First-principles data

DFT (PBE) run on rhombohedral MnFeCo3Ni3 (R-3m), +1.6% biaxial (0001) strain at constant perpendicular cell length finished: DOS within ~0.2 eV of EF = 1.143 states/eV per atom, spin polarization near EF = -21.87 %, highest spin moment of any atom = 2.794 μ_B
vdW-DF-C09 run on Ca3LaTaAl3O12 (Amm2) finished: DOS within ~0.4 eV of EF = 0.240 states/eV per atom